Computed values

amorphous Al$_2$O$_3$ with 7.2 OH/nm², reaction [C4H4N]* + MoO2Cl2 → Cl* + [C4H4N]MoO2Cl at a full inhibitor layer of pyrrole (bound by pyrrole + OH* → C4H4N* + H2O; 2.7 per nm²), less one molecule per cell,, 1.11 nm² cell, gas at 10 Pa; transition-state theory on optB88-vdW//r2SCAN+rVV10 (remark: not checked against measurements; from a constrained structure, not a true saddle; one patch of a glass that a learned potential made; the slab has a lower form; with estimated vibrations); log10 of the forward rate constant from the adsorbed state (s⁻¹) at 400 °C: 3.7
cleavage of SiClCH2CHCH2* into CH2CHCH2* and SiCl* on δ-Ni2Si(100) terminated by Ni (axis convention b < a < c); rev-vdW-DF2 (remark: not checked against measurements); reaction energy relative to isolated adsorbed species, without coadsorbate interactions: 0.14 eV
copper dialuminide (I4/mcm), vacancy-mediated sodium diffusion, on Al's site, paired with a vacancy of Al; r²SCAN (remark: this method missed its lab check; an upper bound); extrinsic diffusion activation energy (fixed vacancy concentration): 0.55 eV
gas-phase dissociative electron attachment e⁻ + ScCp3 → ScCp2⁻ + Cp; ωB97M-V//ωB97X-D3(BJ) (remark: not checked against measurements; a ground state's spin is unsure); thermochemical threshold at 0 K: 3.14 eV
monoclinic HfO2 (P21/c), Cr on Hf's site, charge 0, spin 1, about C1 symmetry, nucleus: Hf with 7 O at 2.03 to 2.24 Å, 3.09 Å from the atom with the most spin; HSE06 (remark: hardly checked against measurements for such a metal; the isotropic part lacks core polarization); isotropic hyperfine coupling constant of ¹⁷⁷Hf: 14.3 MHz; ¹⁷⁷Hf anisotropic hyperfine parameter b (A∥ = a + 2b): 0.69 MHz
amorphous oxide with a metal composition of In:Ga:Zn = 5:1:6, O atom (neighbours Zn at 2.00 Å (which has 4 O), In at 2.04 Å (4 O), Zn at 2.05 Å (4 O)), defect-free, quenched sample 4, 1 eV broadening, energy scale calibrated to ZnO's measured peak; r2SCAN with half a core hole (remark: not checked against measurements; a learned potential made the glass); O K-edge absorption cross section at the 1st of 3 peaks: 1.05 Mb; O K-edge XAS peak cross-section (peak 2 of 3): 0.94 Mb; O K-edge XANES peak cross-section (peak 3 of 3): 0.51 Mb
gas-phase reaction TiCl3(iPr-amd) → TiCl3 + iPr-amd, iPr-amd: N,N'-diisopropylacetamidinato; ωB97M(2)//PBE0-D3(BJ) (remark: not checked against measurements); bond dissociation enthalpy (BDE) at 298 K: 359.7 kJ/mol
amorphous InGaZnO4 (cooled at 270 K/ps), Zn atom (bonded to 4 O; 3.87 Å from the defect) at an O vacancy holding one H (charge -1; as H on metal; the missing O was bonded to 1 In, 1 Ga and 2 Zn; nearest metals Zn at 1.8 Å, In at 2.0 Å, Ga at 2.2 Å, Zn at 2.3 Å and In at 3.4 Å); LAK on r2SCAN geometries (remark: such values missed their lab check; a learned potential made the glass; it may ionize in a larger cell; metals trap two of the electrons, and in HSE06 such forms are almost never as stable as charge +1; includes a lasting rearrangement of the glass); electric quadrupole interaction constant C_Q(⁶⁷Zn): 18.7 MHz
C$_2$H$_6$* on Ru(0001); rev-vdW-DF2; ΔZPVE on adsorption: -0.02 eV; net QTAIM charge on the adsorbate: -0.01 e; adsorbate-induced work function change, one adsorbate per 1.02 nm²: -0.43 eV; highest harmonic wavenumber of the adsorbate: 3016 1/cm
pristine anatase TiO$_2$(101), etch step *TiBr + HBr(g) → *TiBr-Br + H (on 1 O) (HBr splitting its H-Br bond; once the site has reacted with 1 HBr), 1.16 nm² cell; HSE06-D3(BJ)//r2SCAN+rVV10 (remark: not checked against measurements; other bonds change too; the product isn't quite the equation's); energy change on forming the product from the separated reactants: -1.22 eV
silicon nitride wet-etch step in which H2O cleaves the Si-N bond of the model cluster Si(OH)$_3$-NHSiF$_3$ in aqueous solution, 3 further explicit waters, in pure water, associative path; B3LYP-D4/C-PCM (remark: this method missed its lab check; ωB97M-V's Si-N barriers are far below those from measured etch rates); Gibbs free energy rise ΔG (25 °C, between the two barrier-defining points of ωB97M-V): 89.9 kJ/mol
I-transfer step from adsorbed AlHI to the Mo(110) surface, AlHI* → AlH* + I*; harmonic transition-state theory on RPBE//rev-vdW-DF2 (remark: an adsorbate has partly split); log10 k$_{fwd}$ (s⁻¹) at 200 °C: 11.9; log10 k$_{fwd}$ (s⁻¹) at 300 °C: 12.0; log10 k$_{fwd}$ (s⁻¹) at 400 °C: 12.0
diamond cubic silicon (Fd-3m), (B$_{\mathrm{Si}}$ + Bi$_{\mathrm{Si}}$) complex, charge 0, C3v symmetry; RPBE at r2SCAN's lattice; average distance between the defect B and its 3 neighbouring Si atoms in a supercell of 64 lattice sites sampled at a single k-point: 2.062 Å
amorphous oxide with a metal composition of In:Ga:Zn = 2:3:1, Ga atom (neighbours O at 1.85, 1.86, 1.89 and 2.07 Å; H at 1.84 Å; nearest metal Zn at 2.94 Å; 1.84 Å from the defect) at an O vacancy holding one H (charge 0; as H on metal; the missing O was bonded to 1 In and 2 Ga; nearest metals In at 1.8 Å, Ga at 1.9 Å, Ga at 2.4 Å, Zn at 2.8 Å and In at 3.0 Å); r²SCAN (remark: a learned potential made the glass; this form is never the stable one in HSE06); s-orbital spin population in the atom's PAW sphere: 0.010 electrons; l = 1 projected spin population in the atom's PAW augmentation sphere: 0.017 electrons; d-orbital spin population in the atom's PAW sphere: 0.014 electrons
reaction Ta(N(CH3)2)2* → Ta(N(CH3)2)* + N(CH3)2* on N-terminated ε-TaN(10-11); optB88-vdW//rev-vdW-DF2 (remark: this method puts whole depositions too far uphill); reaction energy relative to isolated adsorbed species, without coadsorbate interactions: 0.12 eV
lone copper adatom at an A step on Cu(111) whose edge has germanium in every second site; transition-state theory on RPBE with r2SCAN+rVV10's prefactor (remark: the same calculation in r2SCAN+rVV10 missed its lab check on barriers; the added element's arrangement is assumed; the prefactor is assumed, and may be tenfold off; only a scale, as the barrier is under 3 kT); interlayer mass-transport rate per path, exchange mechanism, downward, at 400 °C: 1.9e+11 s⁻¹
GaI$_2$⁺ → I⁺ + GaI in the gas phase; ωB97M-V//ωB97X-D3(BJ) (remark: not checked against measurements); dissociation energy D_0: 3.83 eV
adsorbed SiHBr$_3$ on Si-terminated NbSi$_2$(10-12); detailed balance with unit sticking on rev-vdW-DF2 (remark: this method missed its lab check on binding energies; some starts fell apart, so it may be short-lived); desorption rate constant at 200 °C, log10(k/s⁻¹): 12.1; desorption rate constant at 300 °C, log10(k/s⁻¹): 12.8; desorption rate constant at 400 °C, log10(k/s⁻¹): 13.3
gaseous Nb(NH2)2, name: diamidoniobium; ωB97X-D3(BJ); Nb partial atomic charge (Hirshfeld): 0.39 e; net charge of each amido ligand from Hirshfeld population analysis: -0.20 e; net Hirshfeld spin population at the Nb site: 2.91; integrated Hirshfeld spin density on each amido ligand: 0.05
regular Si-O bond near the interface of Al2O3 on Si(001), 0.0 Å into the Si from interface 1, the upper (001) face of Si against Al2O3, total charge 0, reaction: Si-O + H2O → Si-OH + H-O; HSE06 (remark: one path at one site in one model; the bonds that change differ from those named; not checked against measurements); E$_{IS}$ − E(site⁰) − E(H$_2$O, gas): -0.03 eV; E$_{TS}$ relative to neutral site + H$_2$O(g): 2.12 eV; formation energy of the final state from the neutral site and gas-phase H$_2$O: 1.18 eV
Bi-doped polar orthorhombic HfO$_2$ (Pca2₁) with Bi on 6.25% of cation sites and charge-compensating vacancies on 1.56% of O sites, stress-free, one quasi-random Hf30Bi2O63 cell; HSE06 (remark: not checked against measurements); calculated electronic band gap (counting any defect levels): 3.83 eV
isolated slab with 8 metal-atom layers built from bulk ferroelectric Pca21 ZrO$_2$ in the (101) orientation, polar axis c, at -3% biaxial strain, with 1 × (OH⁻ added on the positive face and H⁺ added on the negative face) per 35 Å² cell; HSE06 on r2SCAN+rVV10 geometries (remark: not checked against measurements; sensitive to the arrangement of H; the k-mesh can miss a band edge); ionization energy at the positive polar face: 6.77 eV; ionization energy (IE) at the face with negative polarization charge: 6.79 eV; electron affinity χ of the positively poled surface: 1.78 eV; electron affinity of the negative polar surface: 1.80 eV; calculated electronic band gap (counting any surface states): 4.99 eV
N-substituted 4H-SiC (P63mc, dopant concentration 3.8×10²⁰ cm⁻³, 0.781% of C positions), periodic array of neutral dopants, site beside 4 Si (hexagonal), at the undoped r2SCAN lattice, site symmetry 3m, no spin-orbit coupling; r²SCAN (remark: not checked against measurements; another form is close in energy, and other methods may prefer it); free-electron density normalized to the dopant density (n/N$_{dop}$): 1
β-Si$_3$N$_4$(0001) with surface densities of 6.0 nm⁻² for NH$_2$ and 6.0 nm⁻² for NH, band of the Si-N stretch of NH2 bonded to Hf and Si (mixed with the motion of the slab's own bonds; one mode per cell) at the reacting site after the step N-H* + Hf(NEtMe)4 → N-Hf(NEtMe)3* + HNEtMe, 1.5 nm² cell; r2SCAN+rVV10 (remark: the product may have lower forms); average length of the bonds undergoing the stretching vibration: 1.757 Å; Cartesian interatomic force constant along the bond: 17.1 eV/Å²; relative contribution of the named vibration to the band: 59 %